Formula	System	Functional	Remark	Result
an isolated pair of neutral Y and W atoms	lowest electronic state found, head-on collision, by centre-of-mass energy	scalar-relativistic r²SCAN	not checked against measurements	turning-point distance for a collision energy of 300 eV 0.938 angstrom; turning-point distance for a collision energy of 1000 eV 0.699 angstrom; turning-point distance for a collision energy of 3000 eV 0.516 angstrom
pair of neutral Y and Ta atoms in vacuum	lowest electronic state found, head-on collision, by centre-of-mass energy	scalar-relativistic MP2	not checked against measurements	turning-point distance for a collision energy of 300 eV 0.935 angstrom; turning-point distance for a collision energy of 1000 eV 0.695 angstrom; turning-point distance for a collision energy of 3000 eV 0.514 angstrom
pair of neutral Ge and Cs atoms in vacuum	lowest electronic state found, head-on collision, by centre-of-mass energy	scalar-relativistic Hartree-Fock	not checked against measurements	turning-point distance for a collision energy of 1 eV 2.517 angstrom; turning-point distance for a collision energy of 3 eV 2.265 angstrom; turning-point distance for a collision energy of 10 eV 1.869 angstrom; turning-point distance for a collision energy of 30 eV 1.537 angstrom; turning-point distance for a collision energy of 100 eV 1.192 angstrom; turning-point distance for a collision energy of 300 eV 0.917 angstrom
pair of neutral Zn and Cs atoms in vacuum	lowest electronic state found, head-on collision, by centre-of-mass energy	scalar-relativistic MP2	not checked against measurements	turning-point distance for a collision energy of 1 eV 2.750 angstrom; turning-point distance for a collision energy of 3 eV 2.273 angstrom; turning-point distance for a collision energy of 10 eV 1.798 angstrom; turning-point distance for a collision energy of 30 eV 1.457 angstrom; turning-point distance for a collision energy of 100 eV 1.136 angstrom; turning-point distance for a collision energy of 300 eV 0.891 angstrom
an isolated pair of neutral K and Os atoms	lowest electronic state found, head-on collision, by centre-of-mass energy	scalar-relativistic LDA	not checked against measurements	turning-point distance for a collision energy of 300 eV 0.840 angstrom; turning-point distance for a collision energy of 1000 eV 0.611 angstrom; turning-point distance for a collision energy of 3000 eV 0.4334 angstrom
pair of neutral Y and Rh atoms in vacuum	lowest electronic state found, head-on collision, by centre-of-mass energy	scalar-relativistic Hartree-Fock	not checked against measurements	turning-point distance for a collision energy of 1000 eV 0.672 angstrom; turning-point distance for a collision energy of 3000 eV 0.4754 angstrom
an isolated pair of neutral Ru and Ba atoms	lowest electronic state found, head-on collision, by centre-of-mass energy	scalar-relativistic CCSD(T)	not checked against measurements	turning-point distance for a collision energy of 1 eV 1.847 angstrom; turning-point distance for a collision energy of 3 eV 1.776 angstrom; turning-point distance for a collision energy of 10 eV 1.636 angstrom; turning-point distance for a collision energy of 30 eV 1.451 angstrom; turning-point distance for a collision energy of 100 eV 1.209 angstrom; turning-point distance for a collision energy of 300 eV 0.976 angstrom
an isolated pair of neutral Fe and Pt atoms	lowest electronic state found, head-on collision, by centre-of-mass energy	scalar-relativistic r²SCAN	not checked against measurements; lacks spin-orbit coupling, which matters here	turning-point distance for a collision energy of 1 eV 1.691 angstrom; turning-point distance for a collision energy of 3 eV 1.631 angstrom; turning-point distance for a collision energy of 10 eV 1.497 angstrom; turning-point distance for a collision energy of 30 eV 1.312 angstrom; turning-point distance for a collision energy of 100 eV 1.073 angstrom
pair of neutral Kr and Cs atoms in vacuum	lowest electronic state found, head-on collision, by centre-of-mass energy	scalar-relativistic MP2	not checked against measurements	turning-point distance for a collision energy of 1 eV 2.789 angstrom; turning-point distance for a collision energy of 3 eV 2.446 angstrom; turning-point distance for a collision energy of 10 eV 2.052 angstrom; turning-point distance for a collision energy of 30 eV 1.679 angstrom; turning-point distance for a collision energy of 100 eV 1.286 angstrom; turning-point distance for a collision energy of 300 eV 0.968 angstrom
pair of neutral Ba and Ir atoms in vacuum	lowest electronic state found, head-on collision, by centre-of-mass energy	scalar-relativistic ωB97M-V	not checked against measurements; lacks spin-orbit coupling, which matters here	turning-point distance for a collision energy of 1 eV 1.862 angstrom; turning-point distance for a collision energy of 3 eV 1.801 angstrom; turning-point distance for a collision energy of 10 eV 1.669 angstrom; turning-point distance for a collision energy of 30 eV 1.492 angstrom; turning-point distance for a collision energy of 100 eV 1.252 angstrom
pair of neutral Al and Ga atoms in vacuum	lowest electronic state found, head-on collision, by centre-of-mass energy	scalar-relativistic Hartree-Fock	not checked against measurements	turning-point distance for a collision energy of 1000 eV 0.462 angstrom; turning-point distance for a collision energy of 3000 eV 0.3072 angstrom
pair of neutral C and Rb atoms in vacuum	lowest electronic state found, head-on collision, by centre-of-mass energy	scalar-relativistic r²SCAN	not checked against measurements	turning-point distance for a collision energy of 1 eV 1.799 angstrom; turning-point distance for a collision energy of 3 eV 1.594 angstrom; turning-point distance for a collision energy of 10 eV 1.324 angstrom; turning-point distance for a collision energy of 30 eV 1.083 angstrom; turning-point distance for a collision energy of 100 eV 0.832 angstrom; turning-point distance for a collision energy of 300 eV 0.598 angstrom
an isolated pair of neutral Se and Ag atoms	lowest electronic state found, head-on collision, by centre-of-mass energy	scalar-relativistic PBE0	not checked against measurements	turning-point distance for a collision energy of 1000 eV 0.646 angstrom; turning-point distance for a collision energy of 3000 eV 0.4633 angstrom
pair of neutral Mo and Os atoms in vacuum	lowest electronic state found, head-on collision, by centre-of-mass energy	scalar-relativistic PBE0	not checked against measurements	turning-point distance for a collision energy of 300 eV 0.945 angstrom; turning-point distance for a collision energy of 1000 eV 0.718 angstrom; turning-point distance for a collision energy of 3000 eV 0.527 angstrom
pair of neutral H and Mg atoms in vacuum	lowest electronic state found, head-on collision, by centre-of-mass energy	scalar-relativistic LDA	not checked against measurements	turning-point distance for a collision energy of 1 eV 1.185 angstrom; turning-point distance for a collision energy of 3 eV 1.067 angstrom; turning-point distance for a collision energy of 10 eV 0.850 angstrom; turning-point distance for a collision energy of 30 eV 0.587 angstrom; turning-point distance for a collision energy of 100 eV 0.3433 angstrom; turning-point distance for a collision energy of 300 eV 0.2044 angstrom
an isolated pair of neutral Ca and Co atoms	lowest electronic state found, head-on collision, by centre-of-mass energy	scalar-relativistic MP2	not checked against measurements; less sure, as one determinant describes the pair poorly; far from CCSD(T), as second order isn't enough	turning-point distance for a collision energy of 1 eV 1.531 angstrom
an isolated pair of neutral Xe and Ir atoms	lowest electronic state found, head-on collision, by centre-of-mass energy	scalar-relativistic ωB97M-V	not checked against measurements; lacks spin-orbit coupling, which matters here	turning-point distance for a collision energy of 1 eV 2.193 angstrom; turning-point distance for a collision energy of 3 eV 2.025 angstrom; turning-point distance for a collision energy of 10 eV 1.800 angstrom; turning-point distance for a collision energy of 30 eV 1.555 angstrom; turning-point distance for a collision energy of 100 eV 1.278 angstrom
pair of neutral Hf and Bi atoms in vacuum	lowest electronic state found, head-on collision, by centre-of-mass energy	scalar-relativistic CCSD(T)	not checked against measurements; lacks spin-orbit coupling, which matters here	turning-point distance for a collision energy of 1 eV 2.107 angstrom; turning-point distance for a collision energy of 3 eV 2.021 angstrom; turning-point distance for a collision energy of 10 eV 1.842 angstrom; turning-point distance for a collision energy of 30 eV 1.598 angstrom; turning-point distance for a collision energy of 100 eV 1.298 angstrom
pair of neutral Pd and Pb atoms in vacuum	lowest electronic state found, head-on collision, by centre-of-mass energy	scalar-relativistic PBE0	not checked against measurements; lacks spin-orbit coupling, which matters here	turning-point distance for a collision energy of 1 eV 1.997 angstrom; turning-point distance for a collision energy of 3 eV 1.911 angstrom; turning-point distance for a collision energy of 10 eV 1.746 angstrom; turning-point distance for a collision energy of 30 eV 1.537 angstrom; turning-point distance for a collision energy of 100 eV 1.268 angstrom
an isolated pair of neutral N and Nb atoms	lowest electronic state found, head-on collision, by centre-of-mass energy	scalar-relativistic r²SCAN	not checked against measurements	turning-point distance for a collision energy of 1000 eV 0.4176 angstrom; turning-point distance for a collision energy of 3000 eV 0.2702 angstrom
pair of neutral H and Sb atoms in vacuum	lowest electronic state found, head-on collision, by centre-of-mass energy	scalar-relativistic LDA	not checked against measurements	turning-point distance for a collision energy of 1 eV 1.201 angstrom; turning-point distance for a collision energy of 3 eV 1.128 angstrom; turning-point distance for a collision energy of 10 eV 0.975 angstrom; turning-point distance for a collision energy of 30 eV 0.772 angstrom; turning-point distance for a collision energy of 100 eV 0.533 angstrom; turning-point distance for a collision energy of 300 eV 0.357 angstrom
pair of neutral Li and Cl atoms in vacuum	lowest electronic state found, head-on collision, by centre-of-mass energy	scalar-relativistic Hartree-Fock	not checked against measurements	turning-point distance for a collision energy of 1 eV 1.405 angstrom; turning-point distance for a collision energy of 3 eV 1.329 angstrom; turning-point distance for a collision energy of 10 eV 1.161 angstrom; turning-point distance for a collision energy of 30 eV 0.909 angstrom; turning-point distance for a collision energy of 100 eV 0.599 angstrom; turning-point distance for a collision energy of 300 eV 0.4048 angstrom
an isolated pair of neutral O and La atoms	lowest electronic state found, head-on collision, by centre-of-mass energy	scalar-relativistic r²SCAN	not checked against measurements	turning-point distance for a collision energy of 300 eV 0.698 angstrom; turning-point distance for a collision energy of 1000 eV 0.4753 angstrom
an isolated pair of neutral Co and Lu atoms	lowest electronic state found, head-on collision, by centre-of-mass energy	scalar-relativistic r²SCAN	not checked against measurements; r2SCAN's free Co atom has a configuration that isn't the lowest in CCSD(T)	turning-point distance for a collision energy of 1 eV 1.612 angstrom; turning-point distance for a collision energy of 3 eV 1.544 angstrom; turning-point distance for a collision energy of 10 eV 1.414 angstrom; turning-point distance for a collision energy of 30 eV 1.248 angstrom; turning-point distance for a collision energy of 100 eV 1.033 angstrom